Simulation summary

Q: What does HISS give for the (010) surface of V5Cu (space group Cmmm) (6.0 Å film) (remark: doubtful: it includes the strain energy of another functional's geometry)?
A: The surface formation energy is 3.32 J m-2.

Q: What does HISS+SOC give for the (100) face of Pb4SnS5 (space group I4/m) (13.9 Å thick layer)?
A: The ionization energy is 4.61 eV.